DFT results

crystal, symmetry, case, theory, remark, result
W₃TiS₄Te₄, "Pm, No. 6", -, r2SCAN+D3(BJ), -, D(E) averaged from about 0.4 eV below to about 0.4 eV above EF 0.416 states/eV per atom
MoPt₂Si₃, "Pmc2₁, No. 26", -, PBEsol, -, D(E) averaged from about 0.4 eV below to about 0.4 eV above EF 0.221 states/eV per atom
HfTi₂TaO₈, "Cmmm, No. 65", -, r2SCAN, doubtful, D(E) averaged from about 0.4 eV below to about 0.4 eV above EF 0.250 states/eV per atom; spin polarization P close to the Fermi level 78.03 %
V7WCN5, Amm2, +3.6% shear strain between [100] and [010], PBE, -, D(E) averaged from about 0.4 eV below to about 0.4 eV above EF 0.573 states/eV per atom; strain-induced change in total energy 8.110 meV/atom; stress in shear 7.198 GPa
ScB₇N₈, "Imm2, No. 44", -, LDA, doubtful, D(E) averaged from about 0.4 eV below to about 0.4 eV above EF 0.085 states/eV per atom
ScTa, "Pmmn, No. 59", -, PBEsol, -, D(E) averaged from about 0.4 eV below to about 0.4 eV above EF 1.000 states/eV per atom
SnSTe, "P6̄m2, No. 187", -, LDA, -, D(E) averaged from about 0.4 eV below to about 0.4 eV above EF 0.558 states/eV per atom
W₅HfCN₅, "P3m1, No. 156", on the lattice of Ti5HfCN5, PBEsol, -, D(E) averaged from about 0.4 eV below to about 0.4 eV above EF 0.459 states/eV per atom
HfNbIr2O8, C2/m, +2% uniaxial strain along [001], PBE, -, D(E) averaged from about 0.4 eV below to about 0.4 eV above EF 0.310 states/eV per atom; strain-induced change in total energy 1.356 meV/atom; σ_uniaxial (tensile > 0) 1.980 GPa
CoCu₃Al₈, "C2, No. 5", -, PBEsol, -, D(E) averaged from about 0.4 eV below to about 0.4 eV above EF 0.382 states/eV per atom
Au₄AgPdSn₆, "P3m1, No. 156", -, PBE, -, D(E) averaged from about 0.4 eV below to about 0.4 eV above EF 0.365 states/eV per atom
HfMn3Fe3SiGe5, P2, +0.8% biaxial strain in the (100) plane, AM05, -, D(E) averaged from about 0.4 eV below to about 0.4 eV above EF 0.714 states/eV per atom; spin polarization P close to the Fermi level -23.55 %; maximum local spin moment 1.776 μB
hexagonal Mg₂Ni, -, +1.2% biaxial strain in the (10-10) plane, revPBE, -, D(E) averaged from about 0.4 eV below to about 0.4 eV above EF 0.526 states/eV per atom
ordered NiGe₀.₅Si₀.₅, "Pmm2, No. 25", +3% uniaxial strain along [100], PBE, -, D(E) averaged from about 0.4 eV below to about 0.4 eV above EF 0.296 states/eV per atom
GaIn₂P₃, "Cmcm, No. 63", -, PBEsol, -, D(E) averaged from about 0.4 eV below to about 0.4 eV above EF 0.405 states/eV per atom
TiMoN₂, "C2/m, No. 12", -, PBEsol, -, D(E) averaged from about 0.4 eV below to about 0.4 eV above EF 0.360 states/eV per atom; G_VRH 219.6 GPa; Hill-averaged Young's modulus 540.6 GPa